CeHoH2I4 (space group P-6m2) was studied in r²SCAN+rVV10, where its electron effective mass in the ab plane equals 41 m_e.